Computed values

GGA-PBE predicts that Pb2SnHgTe4 [Imm2] (remark: doubtful: it includes the strain energy of another functional's geometry) has an energy relative to the ordered P4mm structure of 0.171 meV atom⁻¹.
PW91 gives ordered Hf0.5Zr0.5N [No. 123] (67% unlike-species pairs, P4/mmm ordering) (remark: doubtful: it includes the strain energy of another functional's geometry) an energy relative to the ordered P4mm structure of 2.916 meV atom⁻¹.